Simulation summary

Formula & Symmetry & Case & Functional & Remark & Result \\
\hline
tetragonal Al$_4$NiRh$_5$ & P4/mmm & - & r2SCAN & - & density of states within about 0.4 eV of the Fermi level 0.384 states/eV per atom; spin polarisation near the Fermi level -43.58 %; largest spin moment on one atom 1.103 μB \\
LaV2Si2C & P4/mmm & neutral V vacancy, 24-atom cell & optB86b-vdW & - & density of states within about 0.4 eV of the Fermi level 0.646 states/eV per atom; spin polarisation near the Fermi level -1.83 %; net spin moment of the cell 0.659 μB; largest spin moment on one atom 0.411 μB \\
tetragonal BaFeLaNbO$_6$ & I$\bar{4}$ & S-for-O substitution (6-fold site), sublattice concentration 1/24 & r2SCAN & doubtful: the cells may be in different spin or electronic states, so their differences needn't come from the stated change & density of states within about 0.4 eV of the Fermi level 0.109 states/eV per atom; largest spin moment on one atom 3.590 μB \\
AlC$_3$Nb$_4$ MAX phase & - & Cd-for-Nb substitution (3-fold site), Cd doping level: 4.17% & r2SCAN & - & density of states within about 0.4 eV of the Fermi level 0.286 states/eV per atom \\
Ti5Al2CN2 & R-3m & Zr substituting for Ti (next to 6 N), 1 in 20 & vdW-DF2 & - & density of states within about 0.4 eV of the Fermi level 0.468 states/eV per atom \\
trigonal C$_3$Nb$_4$TaV & P3m1 & neutral Ta-on-vanadium antisite defect, 36-atom supercell & optB88-vdW & - & density of states within about 0.4 eV of the Fermi level 0.501 states/eV per atom \\
tetragonal Pd$_9$Sb$_2$Zr & P4/mmm & neutral Pd vacancy (site 3 of 4), 24-atom supercell & r2SCAN & - & density of states within about 0.4 eV of the Fermi level 0.472 states/eV per atom \\
monoclinic CrN$_2$W & Cm & Mo-for-W substitution, sublattice concentration 1/8 & r2SCAN & - & density of states within about 0.4 eV of the Fermi level 0.361 states/eV per atom; net spin moment of the cell 0.043 μB; largest spin moment on one atom 2.907 μB \\
orthorhombic As$_4$Ca$_2$MnNi$_3$ & C222 & - & PBEsol & - & density of states within about 0.4 eV of the Fermi level 0.512 states/eV per atom; spin polarisation near the Fermi level 3.75 %; largest spin moment on one atom 3.176 μB \\
A15 AuV$_3$ & Pm$\bar{3}$n & Lu-for-Au substitution, Lu doping level: 12.5% & r2SCAN-L & - & density of states within about 0.4 eV of the Fermi level 1.360 states/eV per atom \\
Nb3Rh & Pm-3n & Ti substituting for Nb, 1 in 24 & PBEsol & - & density of states within about 0.4 eV of the Fermi level 0.888 states/eV per atom \\
tetragonal AgSc$_2$Zr$_2$ & I4/mmm & neutral Sc-on-Zr antisite defect, 25-atom supercell & HSE12s & - & density of states within about 0.4 eV of the Fermi level 1.053 states/eV per atom \\
tetragonal AgAu$_7$Ga$_2$Sb$_2$ & I4/mmm & neutral Au vacancy (6-fold site), 24-atom supercell & PBEsol & - & density of states within about 0.4 eV of the Fermi level 0.407 states/eV per atom \\
tetragonal Si$_3$Y & I4/mmm & - & WC & - & density of states within about 0.4 eV of the Fermi level 0.384 states/eV per atom \\
orthorhombic AuCu$_5$Pt$_6$ & Immm & neutral Pt-on-Cu antisite defect (site 2 of 3), 36-atom supercell & BEEF-vdW & - & density of states within about 0.4 eV of the Fermi level 0.965 states/eV per atom \\
monoclinic Au$_4$Cu$_3$In & C2/m & neutral Au-on-In antisite defect, 32-atom supercell & PBEsol & doubtful: it relaxed to a cell whose proportions differ from the given one's by over 8% & density of states within about 0.4 eV of the Fermi level 0.307 states/eV per atom \\
orthorhombic CGeY$_3$ (100) & Cmcm & thickness t = 3.7 Å & r2SCAN & - & density of states within about 0.4 eV of the Fermi level 0.763 states/eV per atom \\
cubic FeMoV$_6$ & Pm$\bar{3}$ & - & PBEsol & - & density of states within about 0.4 eV of the Fermi level 1.093 states/eV per atom \\
hexagonal C$_3$PZr$_4$ & P6$_3$/mmc & Sc-for-Zr substitution (6-fold site), sublattice concentration 1/24 & HSE06 & - & density of states within about 0.4 eV of the Fermi level 0.154 states/eV per atom \\
orthorhombic Nb$_2$Ni$_3$Rh$_3$ & Pmmm & - & vdW-DF3-opt2 & - & density of states within about 0.4 eV of the Fermi level 0.635 states/eV per atom \\
tetragonal AgPdSc$_2$ & P4/mmm & neutral Sc-on-Ag antisite defect, 32-atom supercell & HSE06 & doubtful: the average over energy may be far from the value at the Fermi level itself, and can even change the other way & density of states within about 0.4 eV of the Fermi level 0.557 states/eV per atom \\
CsUCuS3 & Cmcm & N substituting for S (6-fold site), 1 in 18 & SOGGA & - & density of states within about 0.4 eV of the Fermi level 0.932 states/eV per atom; spin polarisation near the Fermi level 94.33 %; net spin moment of the cell 11 μB; largest spin moment on one atom 1.956 μB \\
tetragonal Al$_2$SmZn$_2$ & I4/mmm & neutral Al-on-Sm antisite defect, 25-atom supercell & HISS & not the ground state & density of states within about 0.4 eV of the Fermi level 0.319 states/eV per atom; spin polarisation near the Fermi level 6.80 %; net spin moment of the cell 24.08 μB; largest spin moment on one atom 5.851 μB \\
hexagonal CoLa$_6$Zn$_2$ & P$\bar{6}$2m & - & r2SCAN+SOC & - & density of states within about 0.4 eV of the Fermi level 1.150 states/eV per atom \\